First-principles data

[HSE06] CdK2Cl2Br2 [I4/mmm] (remark: without LO-TO splitting): ω_max(Γ) = 236 cm-1